Calculated properties

- Sc₂Zr₃N₄ (C2/m): r²SCAN bulk modulus 196 GPa
- NaNd(CO₃)₂ (Pmc2₁): r²SCAN bulk modulus 46 GPa
- Y₆In₂O (Fm-3m): GGA-PBEsol bulk modulus 67 GPa
- KAg7Cd4Ge4S16 (P1): r²SCAN bulk modulus 49 GPa